Simulation summary

SnGeSi5C5 (Cm) by GFN1-xTB (tight binding) -> DOS near EF (about ±0.4 eV) 0.183 states/eV per atom
TiMn2 (P63/mmc) by PBEsol -> DOS near EF (about ±0.4 eV) 1.301 states/eV per atom
RuNi3Si8 (Cmmm) by PBEsol -> DOS near EF (about ±0.4 eV) 0.234 states/eV per atom
ScBN2 (P-3m1) by LDA -> DOS near EF (about ±0.4 eV) 0.278 states/eV per atom
tungsten semicarbide (W2C) (Pbcn), -0.8% (001) biaxial strain by rev-vdW-DF2 -> DOS near EF (about ±0.4 eV) 0.485 states/eV per atom
TiVO4 (Pmn21) by PBE -> DOS near EF (about ±0.4 eV) 0.341 states/eV per atom, spin polarisation of the electronic states near the Fermi level 92.98 %, highest spin moment of any atom 0.790 μB, relative total energy (C2/c phase taken as zero) -2.55 meV/atom
Ta2N2PBr (Pc) by rev-vdW-DF2 -> DOS near EF (about ±0.4 eV) 0.385 states/eV per atom
Si7C4Ge3 (Imm2), -1.2% biaxial strain in the (001) plane by PBEsol -> DOS near EF (about ±0.4 eV) 0.169 states/eV per atom, avg. in-plane stress (+ = tension) -2.907 GPa
MnP-type palladium monosilicide by r²SCAN+rVV10 -> DOS near EF (about ±0.4 eV) 0.245 states/eV per atom
Ti3Mo3C2P4 (P-3m1) by PBEsol -> DOS near EF (about ±0.4 eV) 0.426 states/eV per atom, VRH shear modulus G 125.7 GPa, Young's modulus (Voigt–Reuss–Hill average) 315.3 GPa, elastic stiffness c11 346.7 GPa, elastic stiffness c12 101.9 GPa, elastic stiffness c13 153.9 GPa
NbZrSi2O8 (I-4) by PBE (remark: doubtful) -> DOS near EF (about ±0.4 eV) 0.242 states/eV per atom
Co2Ir2NiCu3 (P1), +1.6% (001) biaxial strain by LAK -> DOS near EF (about ±0.4 eV) 0.709 states/eV per atom, spin polarisation of the electronic states near the Fermi level -39.22 %, highest spin moment of any atom 2.169 μB
MgFeCr4O8 (Imm2) by PBE (remark: doubtful) -> DOS near EF (about ±0.4 eV) 0.212 states/eV per atom, spin polarisation of the electronic states near the Fermi level -99.18 %
TaW3S8 (Pmm2), at a pressure of 4 GPa by r²SCAN+D3(BJ) -> DOS near EF (about ±0.4 eV) 0.199 states/eV per atom
ordered NbAs0.5P0.5 (Cm), -0.8% [100] uniaxial strain by PBE -> DOS near EF (about ±0.4 eV) 0.282 states/eV per atom, E_strain 0.678 meV/atom, uniaxial stress (tension positive) -1.482 GPa
W2ReO9 (P4/mmm) by PBE -> DOS near EF (about ±0.4 eV) 0.141 states/eV per atom
orthorhombic ferrous selenide (Cmme) by rVV10 -> DOS near EF (about ±0.4 eV) 0.660 states/eV per atom, highest spin moment of any atom 1.848 μB
ordered PtS0.5Se1.5 (P-1) by r²SCAN+rVV10 -> DOS near EF (about ±0.4 eV) 0.178 states/eV per atom
HfW3Mo2N6 (C2/m), at 6 GPa by PW91 -> DOS near EF (about ±0.4 eV) 0.371 states/eV per atom
AgIn (C2/m) by optB88-vdW -> DOS near EF (about ±0.4 eV) 0.335 states/eV per atom
TiTaNbAl9 (Fmm2) by PBE -> DOS near EF (about ±0.4 eV) 0.272 states/eV per atom
PdNi6In5 (Imm2), -1% (001) biaxial strain by PW91 -> DOS near EF (about ±0.4 eV) 0.578 states/eV per atom
Ta4NbW3C4 (Pm) by LDA -> DOS near EF (about ±0.4 eV) 0.366 states/eV per atom
Y2CoAl8 (P4/mmm), at a pressure of 15 GPa by rSCAN -> DOS near EF (about ±0.4 eV) 0.269 states/eV per atom
SiN2O7 (P63/m) by LDA (remark: doubtful) -> DOS near EF (about ±0.4 eV) 0.392 states/eV per atom
ordered Zr0.5Ti0.5N (Cmmm) by PBEsol -> DOS near EF (about ±0.4 eV) 0.379 states/eV per atom
Au9HgSn2 (C2), +3% (001) biaxial strain by PBEsol -> DOS near EF (about ±0.4 eV) 0.302 states/eV per atom
AuHg3O2 (Pmma) by PBE+D3 -> DOS near EF (about ±0.4 eV) 0.342 states/eV per atom
CoPd3Cu2Sn6 (P-3m1), on the lattice of CoAg3Cu2Sn6 by PBE -> DOS near EF (about ±0.4 eV) 0.615 states/eV per atom
PtCu3Al8 (C222), +1.5% (001) biaxial strain by PBE -> DOS near EF (about ±0.4 eV) 0.398 states/eV per atom, E_strain 3.218 meV/atom, avg. in-plane stress (+ = tension) 2.069 GPa
Hf5NbC6 (C2/m), +1.2% (001) biaxial strain by r2SCAN -> DOS near EF (about ±0.4 eV) 0.166 states/eV per atom, E_strain 6.268 meV/atom, avg. in-plane stress (+ = tension) 6.885 GPa
CoWP (Pnma), applied [010]–[001] shear of +2.4% by WC -> DOS near EF (about ±0.4 eV) 0.627 states/eV per atom, E_strain 2.650 meV/atom, shear stress σs 2.919 GPa